- amorphous SiO₂ with 4.1 OH/nm², reaction O-H* + Mo(NMe2)4 → O-Mo(NMe2)3* + HNMe2 (Mo(NMe2)4 = tetrakis(dimethylamido)molybdenum) at a full inhibitor layer of (dimethylamino)trimethylsilane (bound by SiMe3(NMe2) + H* → SiC3H9* + C2H7N; 2.8 per nm²), less one molecule per cell,, 1.45 nm² cell: r2SCAN+rVV10 (remark: not checked against measurements; from a constrained structure, not a true saddle; its electronic state is in doubt; one patch of a glass that a learned potential made; the slab has a lower form) energy of the transition state with respect to the separated reactants 0.25 eV, activation barrier relative to the adsorbed state 0.95 eV
- formation of [Ru(H₂NSO₃)(H₂O)₅]²⁺ from [Ru(H₂O)₆]³⁺ and H₂NSO₃⁻ in aqueous solution with release of H₂O, ligand, in any protonation state: sulfamate: PBE0-D3(BJ)/SMD//B3LYP-D4 with 12 explicit outer waters (remark: the same calculation in ωB97M-V/SMD missed its lab check; the method's mean absolute error on like measurements is 2.2 log units) decadic logarithm of the complexation constant at 25 °C 7.3
- dissociative electron attachment to gas-phase Sb(NH₂)₂ producing Sb(NH₂)⁻ and NH₂: ωB97M-V//ωB97X-D3(BJ) (remark: not checked against measurements) thermochemical threshold at 0 K 1.65 eV
- CH₂CCCHCHCHCO* → CH₂CCCHCHCH* + CO* on Rh(211): harmonic transition-state theory on optB88-vdW//rev-vdW-DF2 (remark: the same calculation in rev-vdW-DF2 missed its lab check on barriers) log10 of the forward rate constant in s⁻¹ at 200 °C 8.1, log10 of the forward rate constant in s⁻¹ at 300 °C 9.1, log10 of the forward rate constant in s⁻¹ at 400 °C 9.7, log10 of the backward rate constant in site⁻¹ s⁻¹ at 300 °C and unit coverages 1.3
- adsorbed MoI₄ + adsorbed H → adsorbed MoI₃ + adsorbed HI on Si-terminated tetragonal MoSi₂(112): harmonic transition-state theory on rev-vdW-DF2 (remark: this method missed its lab check on barriers; close to its periodic image, so may depend on the cell's size; further bonds break past the saddle) log10 of the forward rate constant in s⁻¹ at 200 °C, per site at unit coverages -4.1, log10 of the forward rate constant in s⁻¹ at 300 °C, per site at unit coverages -1.1, log10 of the forward rate constant in s⁻¹ at 400 °C, per site at unit coverages 1.0, log10 of the backward rate constant in site⁻¹ s⁻¹ at 300 °C and unit coverages -3.3
- Ru/1H-MoTe₂ monolayer with one upper-face Te monovacancy (one Ru atom, no substrate), where it lands from above, in a periodic sheet of 62 atoms: r2SCAN+rVV10 HOMO energy relative to the vacuum level on the atom's side -5.00 eV, ε_LUMO relative to E_vac on the atom's side -4.40 eV
- initially clean monoclinic ZrO₂(1̄11) with 6.8 O per nm² each replaced by 2 F, 1.33 nm² cell: r2SCAN+rVV10 E_VBM − E_vac of the slab -9.05 eV, lowest unoccupied state of the slab, referenced to the vacuum level -4.93 eV
- (111) surface of platinum carrying 8.4 F per nm² on the terrace, etch step *PtF5 + *F → PtF6(g) (the Pt is an adatom, and takes F from the terrace), 1.07 nm² cell: RPBE//r2SCAN+rVV10 (remark: not checked against measurements; its electronic state is in doubt; the initial surface has a lower form; the open-shell product is less sure) reaction energy to the separated products 0.06 eV
- N on O's site in amorphous In-Ga-Zn oxide (In:Ga:Zn = 4:1:1), mean over sites, Fermi level at the conduction band minimum, against ½N2 and ½O2: DD-PBE0 (remark: a learned potential made the glass; not checked against measurements, and a related check on crystals missed) E^f (q = +1) 5.66 eV, E^f (q = -1) 4.06 eV
- reaction Ru(CH3)(Cp)* → Ru(Cp)* + CH3* on Ru(0001): optB88-vdW//rev-vdW-DF2 (remark: this method puts whole depositions too far uphill) ΔE of reaction with adsorbates at infinite separation -0.52 eV
- gas-phase ion-pair formation e⁻ + GaH(NEtMe) → GaH⁻ + NEtMe⁺ (rearranged) + e⁻: B2GP-PLYP-D3(BJ)//ωB97X-D3(BJ) (remark: not checked against measurements) thermochemical threshold at 0 K 6.82 eV
- aqueous wet-etch step in which two HF together break the Ta-O bond of the Ta₂O₅ model TaO(OH)₂-OTaO(OH)₂, 3 further explicit waters, etchant at 1 mol/L, its parts already together, a path on which the metal first binds the new group: r2SCAN-D4/SMD//B3LYP-D4 (remark: this method missed its lab check; the metal has fewer neighbors than in many solids, so may react far more easily than its film; the metal may hold too few waters; ωB97M-V's barriers on metals are below measured ones; forms with a further bridge, which can be much lower, were left out) overall free-energy barrier ΔG‡ (25 °C, largest climb from the reactants or any earlier minimum) 68.3 kJ/mol, base-10 logarithm of the per-bond Eyring rate in s⁻¹ at 25 °C and a pre-associated etchant concentration of 1 mol L⁻¹ 0.8
- scission of CH₃NCH* into CH₃NC* and H* on Si-terminated MnP-type RhSi(011) (cell axes ordered b < a < c): rev-vdW-DF2 (remark: not checked against measurements) ΔE of reaction with adsorbates at infinite separation 0.63 eV
- 4H-SiC (space group P6₃mc) with 1.56% of the Si atoms replaced by As (7.6×10²⁰ cm⁻³), periodic array of neutral dopants, site beside 4 C (quasi-cubic), at the undoped r2SCAN lattice, site symmetry 3m, no spin-orbit coupling: LAK on r2SCAN geometries (remark: the same calculation in HSE06 missed its lab check; another form is close in energy, and other methods may prefer it) optical mass for the same number of electrons added to the frozen bands of the undoped host 0.433 m0, bare plasma frequency ωp of the pristine host under rigid-band n-type doping to the same carrier density 1.55 eV
- the reaction hfac* + CH3OH* → Hhfac* + CH3O* on Ir(111), Hhfac: hexafluoroacetylacetone (enol), hfac: hexafluoroacetylacetonate: harmonic transition-state theory on RPBE//rev-vdW-DF2 log10 of the backward rate constant in site⁻¹ s⁻¹ at 300 °C and unit coverages 13.1
- amorphous InGaZnO4, Zn atom (bonded to 5 O; 3.82 Å from the defect) at an O vacancy (charge +2; the missing O was bonded to 3 In and 1 Ga; nearest metals In at 2.2 Å, Ga at 2.4 Å, In at 2.4 Å, In at 2.6 Å and Ga at 3.4 Å): r²SCAN (remark: such values missed their lab check; a learned potential made the glass; the sign means little, as η is near 1) C_Q(⁶⁷Zn) -8.3 MHz, quadrupole asymmetry parameter η 0.91
- amorphous HfO₂ with 6.7 OH/nm², reaction O-H* + Hf(NMe2)4 → O-Hf(NMe2)3* + HNMe2 (Hf(NMe2)4 = tetrakis(dimethylamido)hafnium) at a full inhibitor layer of methanethiol (bound by MeSH + OH* → CH3S* + H2O; 3.3 per nm²), less one molecule per cell,, 1.19 nm² cell: rev-vdW-DF2//r2SCAN+rVV10 (remark: not checked against measurements; one patch of a glass that a learned potential made) energy of the transition state with respect to the separated reactants -1.07 eV, activation barrier relative to the adsorbed state 0.02 eV, transition-state energy difference between the inhibited and uninhibited surfaces (inhibited − uninhibited, each at its best site) 0.59 eV, reaction energy from the separated reactants to the adsorbed products -1.47 eV, reaction energy from the separated reactants to the separated products -1.47 eV
- tungstia (#14), point defect F_{O}, on the 4e site with 2 W neighbours at a mean 1.91 Å: DD-RSH-CAM (remark: a further charge may be stable; this method missed its lab check) most positive stable charge 1 e, minimum stable charge state 0.00 e
- Ga1 Pd1 Sc1 (#62), r2SCAN structure, axes b < a < c: HSE06 + Boltzmann transport with a constant relaxation time (remark: the same calculation in r2SCAN missed its lab check on Hall coefficients for a constant mean free path; a component's sign depends on the scattering that is assumed; so anisotropic that a polycrystal's value can lie far from the mean) ordinary RH at 295 K (H ∥ a, low-field limit, negative if electron-like) 5.50 ×10⁻¹⁰ m³/C, normal Hall coefficient at 295 K (low field along b, negative for n-type conduction) 1.17 ×10⁻¹⁰ m³/C, initial slope dρ_H/dB of the ordinary Hall resistivity at 295 K for B ∥ c (negative if electron-like) 1.08 ×10⁻¹⁰ m³/C, directional mean of the ordinary Hall coefficient for ωcτ ≪ 1 at 295 K (RH < 0 for electrons) 2.58 ×10⁻¹⁰ m³/C
- clean (010) face of orthorhombic NiSi (Pnma, shortest axis b), C atom (bonded to H and 2 C, and to Ni of the surface; one of 2 alike) of intact adsorbed MgCp2, coverage 0.89 per nm²: RPBE ΔSCF on r2SCAN+rVV10 geometries (remark: its lab check passed, but had no case like this; the thin slab distorts; the surface is metastable, as it has a lower form; partly dissociated, with a bond stretched by over 18%; at best metastable, as a reacted form is lower) C 1s core-level binding energy relative to EF (calibrated against one experimental peak) 284.20 eV
- isolated neutral Ne–Sc atom pair, lowest electronic state found, relative to the separate atoms: scalar-relativistic r2SCAN (remark: not checked against measurements) interatomic potential at 0.125 Å 10496.5 eV, interatomic potential at 0.15 Å 7670.5 eV, interatomic potential at 0.2 Å 4432.2 eV, interatomic potential at 0.25 Å 2769.5 eV, interatomic potential at 0.3 Å 1852.1 eV, interatomic potential at 0.35 Å 1312.7 eV
- amorphous indium gallium zinc oxide with an atomic ratio of In:Ga:Zn = 1:4:1, O atom (bonded to 3 Ga and 1 Zn; 3.07 Å from the defect) at interstitial H (charge -1; as a hydroxyl; nearest metals Ga at 2.4 Å, Zn at 2.5 Å, Zn at 2.5 Å, Ga at 2.8 Å and In at 3.0 Å): LAK on r2SCAN geometries (remark: such values missed their lab check; a learned potential made the glass; it may ionize in a larger cell; metals trap two of the electrons, and in HSE06 such forms are almost never as stable as charge +1) nuclear quadrupole coupling constant C_Q of ¹⁷O 3.11 MHz
- H interstitial in amorphous Ga-Zn-O (Ga:Zn = 2:1), 168-atom sample no. 4: DD-PBE0 (remark: a learned potential made the glass; not checked against measurements) conduction band minimum minus the (+1/-1) transition level from the lowest formation energy over sites in each charge state (only the hydride included for -1) 0.25 eV, defect level +1/-1 below EC (positive = below the CBM), with each charge state at its minimum-energy site 0.26 eV
- P1 Ti2 (#189), r2SCAN structure: HSE06 average Fermi velocity 2.85 ×10⁵ m/s
- gas-phase reaction Hf(nBu)(NMe2)3 → Hf(NMe2)3 + nBu: CCSD(T)//PBE0-D3(BJ) (remark: not checked against measurements) BDE at 298 K 316.5 kJ/mol
- otherwise clean Si₀.₅Ge₀.₅(001)(2×1) of an unrelaxed epilayer lattice-locked to silicon, −2.0% biaxial strain, reaction H* + H* → H2(g) (recombinative desorption) at the two atoms of one dimer (Ge-H and Ge-H), 2.36 nm² cell: r2SCAN+rVV10 (remark: not checked against measurements; one random arrangement of the alloy; other bonds change too; the surface rearranged as it relaxed) reaction energy to the separated products 1.22 eV, surface reaction energy excluding product desorption 1.15 eV, desorption energy of the gas-phase product 0.07 eV
- zinc telluride, point defect Y_{Zn}, with the pure elements as reservoirs: r2SCAN+rVV10 with HSE06 band edges (remark: not checked against measurements) formation energy (EF = Eg/2) -0.90 eV, q minimizing the formation energy E_f(q) at EF = Eg/2 above the VBM 1 e
- germanium, point defect Naᵢ, charge +1, no free-carrier scattering: PBEsol (partly with r2SCAN force constants) + T-matrix and Boltzmann transport (remark: the same calculation in r2SCAN missed its lab check on dopants that give free carriers; the host's gap nearly or wholly closes in this functional) lattice contribution to the thermal conductivity at 300 K with 1 × 10¹⁷ defects per cm³ 49.9 W/(m·K), phonon heat conductivity for 1 × 10¹⁸ defects per cubic centimetre at 300 K 49.7 W/(m·K), κph (T = 300 K, n_def = 1 × 10¹⁹ cm⁻³) 48.3 W/(m·K), lattice thermal conductivity at 300 K for a defect concentration of 1 × 10²⁰ cm⁻³ 39.9 W/(m·K), κ_lat(300 K) at a defect concentration of 1×10²¹ cm⁻³ 24.5 W/(m·K)
- an O vacancy with added H near the interface of amorphous Al2O3 on amorphous InGaZn4O7, 1.9 Å into the amorphous Al2O3 from interface 1: r²SCAN (remark: one site in one model; the passivant doesn't stay bonded at the defect; this method missed its lab check) O-H bond length, charge state +3 0.993 Å, ωe of the O-H stretch, charge state +3 3159 cm-1, O-H stretch wavenumber with anharmonic correction, charge +3 2799 cm-1, harmonic O-D stretch wavenumber at charge state +3 2300 cm-1, O-D stretch frequency including anharmonicity, defect charge +3 2113 cm-1
- free-standing puckered GeSe ML with C at one Se site: HSE06 stable defect charge q (EF = midgap) 0.00 e, stable charge state, max. 0.00 e, lowest stable charge state -2 e
- gaseous cyclo[C(CH2)CHCHCHCH], 10 Pa in 100 Pa of N2: unimolecular rate theory on r2SCAN-D4//PBE0-D3(BJ) (remark: the same calculation in ωB97M-V missed its lab check on main-group rates; faster routes may be missing) log10 of an upper bound on the summed rates of all one-step unimolecular decomposition channels in s⁻¹ at 100 °C -45.4, log10 of an upper bound on the summed rates of all one-step unimolecular decomposition channels in s⁻¹ at 200 °C -32.2, log10 of an upper bound on the summed rates of all one-step unimolecular decomposition channels in s⁻¹ at 300 °C -23.5, log10 of an upper bound on the summed rates of all one-step unimolecular decomposition channels in s⁻¹ at 400 °C -17.4
- isolated neutral Mg–As atom pair, lowest electronic state found: scalar-relativistic r2SCAN highest occupied molecular orbital energy at a separation of 0.5 Å -4.58 eV, highest occupied molecular orbital energy at a separation of 0.6 Å -6.42 eV, highest occupied molecular orbital energy at a separation of 0.7 Å -6.04 eV, highest occupied molecular orbital energy at a separation of 0.8 Å -6.06 eV, highest occupied molecular orbital energy at a separation of 0.9 Å -6.07 eV, highest occupied molecular orbital energy at a separation of 1 Å -6.05 eV